Calculated properties

| crystal | space group | method | relative energy of the rock-salt form [meV per atom] |
|---|---|---|---|
| LiAt | P63mc | r2SCAN+rVV10 | -10 |
| zinc-blende lithium iodide | F-43m | r2SCAN+rVV10 | -2 |